First-principles data

[HSE06 hybrid DFT] wurtzite GaN, pair made of a Mg atom occupying a Ga lattice site and a B atom occupying a Ga lattice site, in its lowest form at each charge (remark: not checked against measurements): E(0/−1) - E_VBM = 0.64 eV, rate of change with pressure of E_T − E_V for the (0/-1) level = -43 meV/GPa, pressure coefficient of E_C − ε(0/-1) = 81 meV/GPa
[ωB97M-V//ωB97X-D3(BJ)] gas-phase dissociation W(O)Et4⁺ (rearranged) → W(O)Et3⁺ + C2H5 (remark: not checked against measurements): reaction energy for dissociation at 0 K = 1.17 eV
[rev-vdW-DF2] the reaction CH2C* → CH2* + C* on Al/Cu-terminated θ-CuAl2(101) (remark: not checked against measurements; the surface itself rearranges): reaction energy relative to isolated adsorbed species, without coadsorbate interactions = 0.46 eV
[HSE06 on r2SCAN+rVV10 geometries] HfO2:Mg,W (3.12 and 3.12 cat%, respectively) in the monoclinic P21/c phase, stress-free, one quasi-random Hf30MgWO64 cell (remark: not checked against measurements): energy difference from the polar Pca2_1 phase, E − E(Pca2_1) = -66.9 meV per formula unit
[RPBE//rev-vdW-DF2] formation of SiH3SiH2SiH2* and H* from Si3H8* on the Ni/Si-terminated NiSi(111) slab with CH2CHCH2 preadsorbed at a surface density of 1.7 nm⁻², 1.16 nm² cell (remark: the saddle has no imaginary mode on a rigid slab; the saddle is mainly another motion than the bond's breaking): activation energy of the reverse reaction from the separately adsorbed products = 1.35 eV
[r2SCAN meta-GGA] cubic GaAs, pair made of a S atom occupying an As lattice site and a C atom occupying an As lattice site, charge 0, Cs symmetry, local vibrational mode: the 2nd highest of 3: harmonic vibrational wavenumber = 566 cm^-1, harmonic mode frequency ω (64-site supercell, Brillouin zone sampled at one point) = 575 cm^-1, harmonic wavenumber ν̃ with the defect's carbon-12 atom replaced by carbon-13 = 546 cm^-1
[harmonic transition-state theory on r2SCAN+rVV10//rev-vdW-DF2] CH3CH2OH* → CH3CH2O* + H* on Ru(0001) at a precoverage of 1.3 COD per nm², 1.59 nm² cell, cod: 1,5-cyclooctadiene (remark: the same calculation in rev-vdW-DF2 missed its lab check on clean surfaces' barriers): log10 of the rate constant of the forward reaction in s⁻¹ at 200 °C = 8.2, log10 of the rate constant of the forward reaction in s⁻¹ at 300 °C = 8.9, log10 of the rate constant of the forward reaction in s⁻¹ at 400 °C = 9.5, log10(k_rev/s⁻¹) at 300 °C, per site at unit coverages = 1.4
[r2SCAN molecular dynamics] non-crystalline HfO2 bearing 6.7 OH nm⁻², then with F in place of OH at 5.0 nm⁻², recoil ejection of HfF from the surface, kick along the outward normal to the group HfF as a whole with ligands that it shared with its neighbours, which has 5 Hf-O and 1 F-Hf bonds to the surface and whose Hf lies 4.36 Å below the highest atom, 1.19 nm² cell at 0 K, one trajectory after a recoil of 26.71 eV, the departing fragment being the kicked atoms with any ligands that hung on them, less any that have broken away (remark: may be off, as the trajectory didn't conserve energy well; a learned potential made the glass): E_kin,n of the outgoing fragment at 241.3 fs = 1.66 eV, E_kin,n of the outgoing fragment at 280 fs = 2.00 eV, E_kin,n of the outgoing fragment at 322 fs = 0.91 eV, E_kin,n of the outgoing fragment at 364 fs = 1.19 eV, E_kin,n of the outgoing fragment at 410.5 fs = 1.62 eV
[HSE06 on r2SCAN geometries] amorphous InGaZnO4 with a low mass density of 5.53 g cm⁻³, O atom (bonded to 2 Ga and 1 Zn; 3.47 Å from the defect) at an O vacancy with one H 2.2 Å away (charge -1; as H on metal; the missing O was bonded to 2 In and 1 Ga; the metals nearest to the vacant site are In at 1.4 Å, In at 1.9 Å, Ga at 2.9 Å, Zn at 3.0 Å and Ga at 3.1 Å) (remark: such values missed their lab check; a learned potential made the glass; it may ionize in a larger cell; metals trap two of the electrons, and in HSE06 such forms are almost never as stable as charge +1): NQCC C_Q for ¹⁷O = -5.26 MHz
[transition-state theory with Eckart tunneling on PW6B95-D3(BJ)//ωB97X-D3(BJ)] the gas-phase protolysis In(CH3)2(NH2) + NH3 → In(CH3)(NH2)2 + CH4 (remark: the same calculation in ωB97M-V missed its lab check on rates): log10 k at 100 °C (high-pressure limit, k in cm³ molecule⁻¹ s⁻¹) = -26.2, log10 k at 200 °C (high-pressure limit, k in cm³ molecule⁻¹ s⁻¹) = -23.7, log10 k at 300 °C (high-pressure limit, k in cm³ molecule⁻¹ s⁻¹) = -22.0, log10 k at 400 °C (high-pressure limit, k in cm³ molecule⁻¹ s⁻¹) = -20.6
[r2SCAN+rVV10] a 4-atom Pd cluster on bare β-Si3N4(0001), lowest flat-lying form (remark: the surface is metastable, as it has a lower form): r_min(Pd-Pd) within the cluster = 2.68 angstrom, nearest-neighbour distance to surface N = 2.07 angstrom, q_B(cluster) = -0.39 e, m_s of the cluster (Hirshfeld, net) = 0.0 μ_B, E_adh, frozen free-cluster reference (positive = bound) = 13.60 eV
[DD-PBE0 on HSE06 geometries] Si-I, pair made of a Sb substitutional and an Au substitutional, charge -1, spin 1/2, about Cs symmetry: total spin population on the Au atoms = 0.18 electrons, total spin population on the Sb atoms = 0.01 electrons, total spin population on the Si atoms = 0.81 electrons
[DD-RSH-CAM] ZrSiO4 (I41/amd), Ru on Si's site: FWHM at 300 K of the luminescence from hole capture by a centre of charge -1 = 0.73 eV
[PBEsol on r2SCAN geometries] TaN (P-62m), Pd diffusing interstitially (remark: not checked against measurements): migration energy along [001] = 2.94 eV, upper bound on the barrier to 3D long-range migration, E_m = 3.38 eV, relative energy of the true interstitial configuration, referenced to the most stable configuration with the atom on a host site = 1.44 eV, interstitial migration energy E_m along a path that never takes a substitutional site = 1.50 eV
[PBEsol on r2SCAN geometries] MoC (P-6m2), Ga migration by the vacancy mechanism, on Mo's site, paired with a vacancy of Mo, rich limits set by the pure elements or spontaneous vacancies, ignoring other compounds (remark: the same calculation in r2SCAN missed its lab check; diffusion in real samples may be far faster): Q with thermal equilibrium vacancies (Mo-rich limit) = 8.70 eV, Q with thermal equilibrium vacancies (C-rich limit) = 8.25 eV
[HSE06 hybrid DFT] 4H-SiC (P6_3mc), pair made of a vacancy on the C sublattice and a S atom occupying a C lattice site, on the hexagonal site of C and the hexagonal site of C, net spin 1 μB at charge +1 and 0 μB at charge 0 (remark: such barriers missed their lab check, and real ones can be far lower): classical activation energy for electron capture at charge +1, from the CC diagram = 0.58 eV, Marcus activation energy for electron capture by the defect in charge state +1 = 0.43 eV, classical barrier to hole trapping by the defect in charge state 0, from configuration-coordinate curves = 1.44 eV, non-radiative hole-capture barrier by Marcus theory, starting from charge state 0 = 0.61 eV
[r2SCAN meta-GGA] chlorine-on-oxygen substitutional defect in amorphous indium-gallium-zinc oxide (In:Ga:Zn molar ratio of 1:3:6), at an O site originally bonded to Ga at 1.82 Å, Zn at 1.87 Å, Zn at 1.94 Å (remark: a learned potential made the glass; not checked against measurements; one site in one model): Fermi level, counted upwards from the conduction band minimum, at which the ion takes two electrons and parts into a neutral O vacancy and a distant ion (charge +1) = -0.07 eV
[HSE06 hybrid DFT] h-BN, pair made of a Mg atom occupying a B lattice site and a Mg atom occupying a B lattice site, at the measured lattice, charge -1, spin 1/2, about C1 symmetry, nucleus: N with 3 B at 1.41 to 1.48 Å, 2.42 Å from the atom with the most spin (remark: this charge is never the stable one): spin-up minus spin-down p occupation in the atom's PAW sphere = 0.017 electrons
[binary-encounter-Bethe (BEB) theory on G0W0 levels//ωB97X-D3(BJ)] gaseous AsOCl2, name: dichlorooxoarsenic (remark: not checked against measurements): ⟨σ_ion v⟩ for Maxwellian electrons at kT_e = 2 eV = 1.7e-16 m³/s, ⟨σ_ion v⟩ for Maxwellian electrons at kT_e = 3 eV = 1.7e-15 m³/s, ⟨σ_ion v⟩ for Maxwellian electrons at kT_e = 5 eV = 1.3e-14 m³/s, ⟨σ_ion v⟩ for Maxwellian electrons at kT_e = 10 eV = 7.5e-14 m³/s
[DFT (PBEsol)] ZrC (Fm-3m), in shear on (110) along [1-10], other stresses relaxed (remark: the same calculation in r2SCAN missed its lab check; in r2SCAN an instability sets in before the peak): τ_ideal (true shear stress, first peak) = 31.8 GPa
[r2SCAN+rVV10] fluorinated (111) surface of cubic bixbyite In2O3, 3.4 F atoms/nm², ligand transfer F* + Al(C2H5)3 → C2H5* + AlF(C2H5)2, which hands C2H5 to a top In atom (originally bonded to 3 O and 3 F), 1.78 nm² cell (remark: this method missed its lab check on barriers; a higher saddle may lie on the way; a lower path may exist; the barrier may be largely the molecule's release from another site; the reagent may bind far more strongly at the surface's O): intrinsic barrier from the adsorbed state = 1.29 eV, maximum energy climb along the path through desorption, from any state to a later one = 2.59 eV
[r2SCAN meta-GGA] VSi2 (P6_222), He trapped at a vacancy of Si, He next to 7 Si and 5 V: He vibrational energy ħω (lowest of three modes, frozen host lattice) = 49 meV, second-lowest of the three local vibrational mode energies of He (host atoms fixed) = 53 meV, highest vibrational mode energy ħω of He (host atoms fixed) = 65 meV
[harmonic transition-state theory on optB88-vdW//rev-vdW-DF2] N2H4(ads) → 2 NH2(ads) on Ir(211) with 12.8 preadsorbed F atoms per nm², 1.09 nm² cell (remark: the same calculation in rev-vdW-DF2 missed its lab check on clean surfaces' barriers; the layer rearranges into a higher form than its reference, and a lower one may exist; any barrier to entering the layer is left out): log10 γ (reaction probability per gas-phase collision with the surface, no blocking by the layer, 300 °C) = 0.0
[r2SCAN meta-GGA] wurtzite CdS (P6₃mc) in which 1.39% of the S sites hold I, a dopant density of 2.8×10²⁰ cm⁻³, periodic array of neutral dopants, at the undoped r2SCAN+rVV10 lattice, no spin-orbit coupling (remark: the same calculation in HSE06 missed its lab check): calculated E_g(charged) − E_g(neutral) for the undoped host with as many extra electrons in jellium = -0.008 eV, blue shift of the absorption edge of the undoped host at the same electron concentration in jellium = 0.762 eV, optical effective mass for the same electron doping modelled by a uniform neutralising background instead of dopants = 0.304 m0, unscreened ω_p of the jellium-compensated pristine host at equal electron concentration = 1.12 eV
[r2SCAN meta-GGA] Si2N2O (Cmc21), Al on Si's site next to N on O's site, in its lowest form at each charge (remark: the pair may not be bound; not checked against measurements): E(−1/−2) - E_VBM = 2.83 eV, rate of change with pressure of E_T − E_V for the (-1/-2) level = 5 meV/GPa, pressure coefficient of E_C − ε(-1/-2) = 61 meV/GPa
[DD-r2SCAN] α-Al2O3 (R-3c), Y on Al's site next to a vacancy of O, net spin 1 μB at charge +1 and 0 μB at charge 0: E(+1/0) - E_VBM = 5.51 eV, E_CBM - E(+1/0) = 4.64 eV
[r2SCAN-D4/SMD//B3LYP-D4] the aqueous cleavage of the Si-Si bond of Si(OH)3-Si(OH)3 (a cluster model of silicon) by water, 3 further explicit waters, in pure water, an alternative to the lowest path found, associative path (remark: this method missed its lab check): overall free-energy barrier ΔG‡ (25 °C, largest climb from the reactants or any earlier minimum) = 113.7 kJ mol⁻¹
[transition-state theory on r2SCAN+rVV10] porous OSG low-k dielectric (SiCOH) with Si:CH3 = 3:2 (represented by Si27C18O45H54), reaction Si-O + CH3OH → Si-OCH3 + H-O of one molecule with one Si-O bond, at one 1.61 Å bond picked as typical, with the attacked Si bonded to 4 O, and the leaving O to 2 Si at an angle of 143° to the bond (remark: not checked against measurements; the glass is a bond-switching model; the highest of 2 saddles; rough, as the saddle's unstable mode wasn't resolved; no tunnelling or back reaction): log₁₀(k_0/s⁻¹) at 25 °C, with the zero-point term absorbed into the prefactor k_0 = 11.5, base-10 logarithm of the unimolecular rate constant in s⁻¹ for reaction of the pre-reactive complex at 400 °C = -1.8, log10 of the number of reactions per bond per second at 400 °C when equilibrated with the gas at 1 bar = -5.7, log₁₀(k_0/s⁻¹) at 400 °C, with the zero-point term absorbed into the prefactor k_0 = 11.3, base-10 logarithm of the unimolecular rate constant in s⁻¹ for reaction of the pre-reactive complex at 900 °C = 3.8, log10 of the number of reactions per bond per second at 900 °C when equilibrated with the gas at 1 bar = -1.3
[HSE06 (relaxed in HSE06) + transition-state theory with r2SCAN prefactors] H at an interstitial site in amorphous In-Hf-Zn oxide (In:Hf:Zn = 3:1:2 at. ratio), 145-atom sample no. 3 (remark: a learned potential made the glass; the activation energy is too high, to judge by measurements on In-Ga-Zn oxides): lg(D / cm² s⁻¹) at 100 °C, Fermi level at E_C, with trapping at charge -1 = -18.3, lg(D / cm² s⁻¹) at 200 °C, Fermi level at E_C, with trapping at charge -1 = -14.8, lg(D / cm² s⁻¹) at 300 °C, Fermi level at E_C, with trapping at charge -1 = -12.5, lg(D / cm² s⁻¹) at 400 °C, Fermi level at E_C, with trapping at charge -1 = -10.9
[HSE06 on r2SCAN geometries] gallium zinc oxide (amorphous, 1 Ga per 1 Zn), H atom (neighbours Zn at 1.68 Å (which has 4 O), Ga at 1.80 Å (5 O); nearest O at 2.51 and 2.53 Å) at interstitial H (charge -1; as H on metal; nearest metals Zn at 1.7 Å, Ga at 1.8 Å, Zn at 3.1 Å, Zn at 3.2 Å and Ga at 3.2 Å) (remark: such values missed their lab check, which had only other elements; a learned potential made the glass; usually not the lowest form at this charge): ²H QCC (C_Q) = 0.047 MHz, asymmetry η_Q of the quadrupole coupling tensor = 0.66
[RPBE//r2SCAN+rVV10] clean (2×2)-reconstructed GaAs(111)A surface, neutral Sb atom on As's site, 1.66 nm² cell (remark: r2SCAN+rVV10 missed its lab check): segregation energy from layer 6 to a fourfold site in layer 2, negative if favored = -0.11 eV, segregation energy L6 → L2 (3-fold), negative = favourable = -0.24 eV, energy change on moving the atom from the sixth to the fourth layer = -0.07 eV
[LAK with a full core hole on r2SCAN geometries] amorphous In-Ga-Zn oxide (In:Ga:Zn = 5:1:6), O atom (neighbours In at 2.08 Å (which has 5 O), In at 2.21 Å (5 O), Zn at 2.22 Å (6 O), In at 2.40 Å (5 O)), defect-free, quenched sample 7, 1 eV broadening, energy scale calibrated to ZnO's measured peak (remark: not checked against measurements; a learned potential made the glass): O K-edge XANES peak height (absolute cross section, peak 1 of 3) = 1.12 Mb, O K-edge XANES peak height (absolute cross section, 2nd of 3 peaks) = 0.64 Mb, σ_peak (O K-edge XAS, peak 3 of 3) = 0.81 Mb